Calculated properties

When an O atom (bonded to 2 Ga and 1 Zn; 2.88 Å from the defect) at an O vacancy holding one H (charge +1; as H on metal; the missing O was bonded to 1 Ga and 2 Zn; nearest metals Zn at 1.7 Å, Zn at 2.0 Å, Ga at 2.9 Å, Ga at 3.0 Å and Ga at 3.4 Å) in amorphous Ga-Zn oxide (Ga:Zn = 1:1) is calculated with r2SCAN (remark: not checked against measurements; a learned potential made the glass; without the cell's charged background, about 0.2 eV higher per unit of positive charge; with the core hole its sign may differ), the initial-state O 1s binding-energy shift (relative to its element's mean in the defect-free film) is -0.08 eV and the initial-state O 1s binding-energy shift (relative to the same atom without the defect) is -0.05 eV.
When the band of the Si-H stretch of SiH2 bonded to N and O (the higher in wavenumber of 2 such; one mode per cell) at the reacting site before the step O-H* + O-SiH2(NHtBu)* → (O)2SiH2* + tBuNH2 (earlier: SiH2(NHtBu)2 binds at O-H and loses NHtBu as tBuNH2) on amorphous InGaZnO4 surface carrying 6.9 × 10¹⁴ OH/cm² (lateral cell size 1.2 nm²) is calculated with rev-vdW-DF2 (remark: such values missed their lab check in r2SCAN+rVV10; one small patch, and a learned potential made the glass), the harmonic wavenumber is 2183 cm-1.
We ran DD-r2SCAN on Hf on Si's site next to interstitial O in α-quartz SiO2 (P3221) (in its lowest form at each charge) (remark: not checked against measurements) and found that its transition level above valence band (0/-1) is 5.15 eV, its pressure coefficient of the transition level's height above the valence band (0/-1) is 10 meV/GPa and its pressure coefficient of the transition level's depth below the conduction band (0/-1) is 119 meV/GPa.
We ran r2SCAN on an In atom (neighbours O at 2.06, 2.08 and 2.14 Å; H at 1.82 Å; nearest metal In at 3.33 Å; 1.82 Å from the defect) at an O vacancy holding two H (charge 0; as two H on metals; the missing O was bonded to 3 In; nearest metals In at 2.2 Å, In at 2.3 Å, In at 2.4 Å, In at 3.2 Å and In at 3.2 Å) in amorphous In2O3 (remark: not checked against measurements; a learned potential made the glass; with the core hole its sign may differ) and found that its initial-state In 1s binding-energy shift (relative to its element's mean in the defect-free film) is 0.40 eV and its initial-state In 1s binding-energy shift (relative to the same atom without the defect) is 0.54 eV.
We ran HSE06 ΔSCF on r2SCAN+rVV10 geometries on a C atom (in C2H5; bonded to 3 H and C) of reacted ZnEt2 (split into C2H5Zn (on O) and C2H5 (on Zn)) on hydroxyl-terminated wurtzite ZnO(0001) with bridging OH at a surface density of 5.6 nm⁻² (adsorbed at an areal density of 0.92/nm²) (remark: its lab check passed, but had no case like this; the slab has an unscreened polarization field; the slab's own field lowers the top's lines by roughly 0.2 eV against the substrate's; other products may be lower) and found that its core-level C 1s binding energy (from the vacuum level of the adsorbate-free surface, calibrated to one measured line) is 287.67 eV.
When GaN(10-10) terminated by one OH per top Ga and one H per top N, after OH→Br substitution of 4.1 per nm² (lateral cell area of 0.99 nm²) is calculated with RPBE//r2SCAN+rVV10, the shift of the vacuum level from the unmodified surface (against the potential deep in the slab) is 0.75 eV.
When the reaction Ti(CH3CH(CH3)O)* → Ti* + CH3CH(CH3)O* on Si/Ti-terminated C54-TiSi2(131) (axes a < b < c) is calculated with rev-vdW-DF2 (remark: this method missed its lab check), the activation barrier from the adsorbed reactant is 0.69 eV.
When Fe interstitial in a-HfO2 (total cell charge -1, mean over cells of the lowest-energy site) is calculated with r2SCAN (remark: this method missed its lab check; a learned potential made the glass; charge or spin leaves the guest in some cells), the distance from Fe to its nearest atom is 1.98 Å.
We ran r2SCAN ΔSCF on r2SCAN+rVV10 geometries on a Si atom (in C3H10NSi; bonded to N and 3 C) of the adsorbed product of the step SiMe3(NHSiMe3) → SiMe3* + NHSiMe3* on clean (100)-oriented TiN surface (adsorbed at an areal density of 0.86/nm²) (remark: not checked against measurements; the program warned about the relaxation's electronic state; the product may have lower forms; the hole is probably overscreened in this small cell) and found that its core-level Si 2p3/2 binding-energy shift (relative to Si bonded to N and 3 C in gaseous SiMe3(NHSiMe3), after adding the adsorbate-free surface's work function) is -1.86 eV and its final-state (screening) part of the Si 2p3/2 shift (relative to Si bonded to N and 3 C in gaseous SiMe3(NHSiMe3), after adding the adsorbate-free surface's work function) is -1.59 eV.
When a barium–barium defect pair (Ba_Hf–Ba_Hf) in monoclinic HfO2 (charge -1, spin 1/2, about C1 symmetry, nucleus: Hf with 8 O at 2.12 to 2.32 Å, 2.32 Å from the atom with the most spin) is calculated with r2SCAN on HSE06 geometries (remark: this charge is never the stable one; the isotropic part lacks core polarization), the isotropic ¹⁷⁷Hf hyperfine coupling a is -14.9 MHz and the axial ¹⁷⁷Hf hyperfine coupling b (A∥ = a + 2b) is -0.72 MHz.
When solid Co(C7H10N2)2(C8H5F3NO)2 (C7H10N2 has SMILES CN(C)c1ccncc1, C8H5F3NO has SMILES [O-]C(=Cc1ccccn1)C(F)(F)F) (molecular crystal, space group P-1, 1 formula unit per primitive cell) is calculated with rev-vdW-DF2 (remark: this method missed its lab check on differences between like compounds; probably too high, as the crystal has no thermal expansion or disorder; a free molecule has an imaginary mode; a very soft mode may overstate the entropy and pressure), the sublimation entropy at 298 K and 1 bar is 328 J/(mol K).
We ran r2SCAN+rVV10 on a gain peak (mostly the antisymmetric C-H stretch of CH3 bonded to N; the lower in wavenumber of 2 such) in the infrared difference spectrum (after less before, reacting groups only, field normal to the surface, 20 cm-1 line width) of the step N-H* + Hf(NEtMe)4 → N-Hf(NEtMe)3* + HNEtMe on Si(100)-(2×1) surface made up of H–Si–Si–NH2 dimers with all NH2 groups on one side of the row (lateral cell size 1.2 nm²) (remark: the product may have lower forms) and found that its harmonic wavenumber is 2970 cm-1.
When the dissociation of adsorbed SiF2I2 into adsorbed SiFI2 and F on the Co/Si-terminated CoSi2(110) surface is calculated with RPBE//rev-vdW-DF2 (remark: the path may rise further; only an estimate, as no saddle converged; the reactant is unbound in this method, so this means little), the activation barrier from the adsorbed reactant is 0.11 eV.
When Si on Al's site next to Si on Al's site in alpha-Al2O3 (R-3c) (charge +1, spin 1/2, about C1 symmetry, nucleus: O with 3 Al at 1.80 to 1.91 Å, 2.3 Å from the atom with the most spin) is calculated with HSE06 (remark: this charge is never the stable one), the principal ¹⁷O hyperfine value (smallest in size) is -81.5 MHz, the principal ¹⁷O hyperfine value (middle in size) is -81.6 MHz, the principal ¹⁷O hyperfine value (largest in size) is -117 MHz and the core-polarization part of the isotropic ¹⁷O hyperfine coupling is 8.01 MHz.
We ran r2SCAN on an ordered alloy formed by replacing 1 out of every 8 Al atoms with Fe in AlN (No. 186) (hexagonal wurtzite, P3m1-symmetric Al7FeN8 simulation cell with no net charge) (remark: good to about 1 Å³) and found that its volume change per Fe atom (from the pure host) is 2.7 Å³.
When an iron–calcium defect pair (Fe_Ga–Ca_Ga) in beta-Ga2O3 (No. 12) (charge -1, spin 5/2, on the Ga site with 6 O at a mean 2.00 Å and the Ga site with 6 O at a mean 2.00 Å, about C1 symmetry, nucleus: Ca with 6 O at 2.16 to 2.31 Å, part of the defect, 3.08 Å from the atom with the most spin) is calculated with HSE06 (remark: the isotropic part lacks core polarization), the principal ⁴³Ca hyperfine value (smallest in size) is -0.22 MHz, the principal ⁴³Ca hyperfine value (middle in size) is -0.25 MHz and the principal ⁴³Ca hyperfine value (largest in size) is -0.76 MHz.
We ran PBEsol on the band of the skeletal bend at N bonded to two C and two Ru (mixed with the rock of CH3 bonded to N; the higher in wavenumber of 2 such; one mode per cell) at the reacting site after the step Ta(NMe2)5 → Ta(NMe2)4* + NMe2* on pristine Ru(0001) (lateral cell size 1.0 nm²) (remark: not checked against measurements; another conformer than in r2SCAN+rVV10; the product may have lower forms) and found that its infrared intensity (per cell, field normal to the surface) is 2.2 km/mol.
We ran HSE06 on r2SCAN+rVV10 geometries on 2H-MoSe2 (P63/mmc) substitutionally doped with zirconium to 6.7×10²⁰ cm⁻³ (4.17% of the molybdenum sites) (periodically doped bulk layered solid, neutral dopants, cell held at the pristine r2SCAN+rVV10 size and shape, no spin-orbit interaction) (remark: not checked against measurements) and found that its calculated band gap of the undoped host is 1.388 eV.
We ran optB88-vdW//rev-vdW-DF2 on H2 adsorbed on Si-terminated PtSi(011) (axes b < a < c) carrying 12.7 preadsorbed Pt per nm² (simulation cell of 1.58 nm² in the surface plane) (remark: the same calculation in rev-vdW-DF2 missed its lab check on clean surfaces; the surface itself rearranges; the layer rearranges into a lower form than its reference; it may split as it lands; an adsorbed state may be short-lived; the layer is metastable; it binds differently on the clean surface) and found that its change in adsorption energy from the clean surface (positive if weaker) is 0.03 eV.
When an O atom (bonded to 3 In and 1 Zn; 2.70 Å from the defect) at an O vacancy holding two H (charge 0; as two H on metals; the missing O was bonded to 2 In, 1 Ga and 1 Zn; nearest metals Zn at 2.1 Å, Ga at 2.1 Å, In at 2.2 Å, In at 2.3 Å and In at 3.4 Å) in amorphous In-Ga-Zn oxide (In:Ga:Zn = 5:1:3) is calculated with r2SCAN (remark: not checked against measurements; a learned potential made the glass; with the core hole its sign may differ), the initial-state O 1s binding-energy shift (relative to its element's mean in the defect-free film) is 0.11 eV and the initial-state O 1s binding-energy shift (relative to the same atom without the defect) is -0.13 eV.
When a bilayer of ZrSSe (Se-Zr-S from the bottom) on HfSe2 in AbC BaC stacking (sites lettered from the bottom, anions in capitals, strained to a common lattice) is calculated with HSE06 on r2SCAN+rVV10 geometries (remark: not checked against measurements), the valence band maximum relative to the vacuum above (at Γ) is -6.084 eV, the share of the valence band maximum on layer 1 from the bottom is 99 %, the share of the valence band maximum on layer 2 from the bottom is 1 %, the conduction band minimum relative to the vacuum above (at M) is -4.952 eV, the share of the conduction band minimum on layer 1 from the bottom is 1 % and the share of the conduction band minimum on layer 2 from the bottom is 99 %.
We ran r2SCAN on He trapped at a vacancy of Si in TiSi (Pnma) (He next to 3 Ti, including the vacancy's formation, He taken from He gas, removed Si referred to the pure element) (remark: not checked against measurements) and found that its solution energy (without zero-point energy) is 3.83 eV and its solution energy (with zero-point energy) is 3.90 eV.
We ran optB88-vdW//rev-vdW-DF2 on the reaction Mo(PF3)6* → Mo(PF3)5* + PF3* on Mo(110) precovered with 8.0 CO per nm² (1.75 nm² cell) (remark: the same calculation in rev-vdW-DF2 missed its lab check on clean surfaces' barriers) and found that its activation barrier from the adsorbed reactant is 1.28 eV and its energy of the transition state relative to the gas-phase reactant is 0.42 eV.
We ran ωB97M-V/SMD//B3LYP-D4 on the cleavage of the Si–Si bond in the Si cluster model Si(OH)3-Si(SiH3)3 by aqueous HF2⁻ (with 3 extra explicit water molecules and 1 M etchant, via an associative route) (remark: this method missed its lab check) and found that its Gibbs energy of the product complex relative to the separated reactants (25 °C) is -97.1 kJ/mol.